Simulation summary

| formula | symmetry | case | method | remark | result |
|---|---|---|---|---|---|
| Mg3GeC2N6 | C2/m | - | r2SCAN meta-GGA | - | mean distance from C to its 2 nearest neighbours 1.233 Å; mean distance from Ge to its 2 nearest neighbours 1.657 Å |
| In2GeSTe2 | P3m1, no. 156 | - | HSE06 hybrid DFT | - | lowest optical phonon at the zone centre (negative if imaginary) 40.88 cm⁻¹ |
| HgCu4 | I4/m, no. 87 | - | r2SCAN meta-GGA | - | volume 13.3 Å³ per atom |
| Ga2AlP3 | I-4m2, no. 119 | +1.5% equibiaxial strain in (001), other strain components zero | DFT (PBEsol) | - | calculated smallest direct gap 1.595 eV |
| Ir4SbAs3Se4 | R3, no. 146 | - | N12 | - | formation energy -0.46 eV per atom |
| CuZn2Ge | Pmm2, no. 25 | - | DFT-LDA | - | density of states within about 0.2 eV of the Fermi level 0.285 states/eV per atom; mean Fermi velocity 9.514 10⁵ m/s |
| BiAlO2S | P4mm | - | r2SCAN+D3(BJ) | - | lowest optical phonon at the zone centre (negative if imaginary) 132.2 cm⁻¹; mean electronic relative permittivity 6.257; long-wavelength refractive index (mean over directions) 2.501; birefringence (extraordinary less ordinary index) -0.400 |
| ZrRuCoP2 | I-4m2, no. 119 | - | r2SCAN meta-GGA | - | density 7.655 g/cm³; mean distance to the nearest neighbour 2.385 Å; lattice constant a 3.764 Å; lattice constant c 9.592 Å; mean distance from the Zr site to its 16 nearest neighbours 2.968 Å |
| TiRh2Ga | I4/mmm, no. 139 | - | PET-OMat-S (machine-learned potential) | - | volume 14.4 Å³ per atom |
| Mg2HfO4 | C2/m, no. 12 | - | DFT (PBEsol) | - | calculated band gap 3.80 eV |
| PtAl5 | C2/m, no. 12 | - | optB86b-vdW | - | calculated band gap 0.00 eV |
| TiNb2Au9 | P-3m1, no. 164 | - | TM | doubtful: a missing or small moment may come from starting with too little spin, or none | net magnetic moment 0.00 μB per atom |